Simulation summary

compound; case; functional; remark; minimum log10 ratio of the uptake rate on Cu(111) to that on SiO2 at 250 °C; minimum log10 ratio of the uptake rate on Cu(111) to that on SiO2 at 400 °C; minimum log10 ratio of the uptake rate on Cu(111) to that on SiO2 at 550 °C; upper bound on log10 of the uptake-rate ratio, Cu(111) to SiO2, at 250 °C; upper bound on log10 of the uptake-rate ratio, Cu(111) to SiO2, at 400 °C; upper bound on log10 of the uptake-rate ratio, Cu(111) to SiO2, at 550 °C
bare Cu(111) vs. a-SiO2 (4.1 OH/nm²); initial uptake of TiBr4 with no inhibitor, at 10 Pa precursor; transition-state theory on optB88-vdW//r²SCAN+rVV10 (no better than guessing on published processes); "r2SCAN+rVV10 missed its lab check on sticking probabilities; first steps on ideal surfaces, not a film's selectivity; one patch of a glass that a learned potential made; the limits are for a further step that takes 1 s or no time; the reference surface relaxed to a lower form; the slab has a lower form; this approach missed its lab check on selectivity; uptake on Cu(111) is rough; uptake on SiO2 is rough"; -1.4; -3.6; -5.0; 2.7; 3.1; 3.4